ordered In$_{0.5}$Ga$_{0.5}$As, recoiling As atom, CuAu-ordered zinc blende lattice, site with 2 Ga and 2 In neighbours, 144-atom simulation cell at 0 K, 17.2 eV recoil launched along [-1 0.25 0.08], 41° from the nearest bond direction, its line passing 1.6 Å from the Ga atom 1.9 Å in front, single trajectory by PBEsol on r2SCAN geometries (remark: not checked against measurements) → potential energy over the perfect crystal's (at the trajectory's highest frame) 11.83 eV
Sb$_2$Te$_3$, recoiling Te atom, quintuple-layer tetradymite, 3 bonded Sb, 140 atoms at 0 K with the r2SCAN+rVV10 lattice, PKA direction roughly 3° from [0001], 53° from pointing at a bonded neighbour, its line passing 2.3 Å from the Te atom 3.8 Å ahead, a single 11.9 eV recoil event by r2SCAN (remark: not checked against measurements) → potential energy over the perfect crystal's (at the trajectory's highest frame) 9.07 eV
WS$_2$, recoiling W atom, 2H polytype, 6-fold S-coordinated, 150-atom supercell at 0 K, r2SCAN+rVV10 lattice constants, recoil ~3° off a bond axis, pointing away from that neighbour, 42° from the nearest bond direction, 47° from the c axis, impact parameter 1.3 Å to the S atom 3.8 Å ahead, single trajectory at a 20.6 eV recoil by r2SCAN molecular dynamics → potential energy over the perfect crystal's (at 93.05 fs) 14.45 eV, potential energy over the perfect crystal's (at 142.19 fs) 14.38 eV, potential energy over the perfect crystal's (at 209.08 fs) 15.74 eV, potential energy over the perfect crystal's (at 316.09 fs) 14.90 eV, potential energy over the perfect crystal's (at 470.03 fs) 14.45 eV, potential energy over the perfect crystal's (at 708.54 fs) 12.65 eV